Compound  Symmetry  System  Method  Formation energy per atom [eV per atom]  experiment
μ-Co7W6  -  -  DFT-r2SCAN  0.10  -
orthorhombic WNi3P5 (tungsten nickel phosphide)  Pmn21  -  r2SCAN+rVV10  -0.45  -
cubic Ca3PN  Pm-3m  -  DFT-r2SCAN  -1.22  -
Fe2In2Th4AsPO10  P4mm  -  DFT-r2SCAN  -2.81  -
tetragonal Nd2V3O10 (neodymium vanadium oxide)  I4/mmm  -  DFT-r2SCAN  -2.97  -
monoclinic Y2TiVO6 (yttrium titanium vanadium oxide)  P21/c  -  r2SCAN+U  -3.47  -
orthorhombic CrGa4Ge (chromium gallium germanide)  P2221  -  DFT-r2SCAN  -0.03  -
monoclinic Cu3VS3 (copper vanadium sulfide)  Cm  -  r2SCAN+rVV10  -0.55  -
tetragonal Nb2Si (niobium silicide)  I4/mcm  -  DFT-r2SCAN  -0.63  -
triclinic intermetallic VMnIn2  P-1  -  DFT-r2SCAN  -0.09  -
orthorhombic YZr2Te3 (yttrium zirconium telluride)  Pmmn  -  r2SCAN+rVV10  -1.08  -
α-GeS  -  -  DFT-r2SCAN  -0.26  formation enthalpy -69 kJ/mol, or -0.358 eV/atom (orthorhombic)
GdWC2  Pnma  -  DFT-r2SCAN  -0.32  -
hexagonal SrO (strontium oxide)  P63/mmc  -  DFT-r2SCAN  -2.89  SrO (NaCl type, Fm-3m): formation enthalpy -592 kJ/mol (298 K)
tetragonal NiSi3 (nickel silicide)  I-4m2  NM calculation  DFT-r2SCAN  0.11  -
orthorhombic Mg3Ta2N4 (magnesium tantalum nitride)  Pmn21  -  DFT-r2SCAN  -1.17  -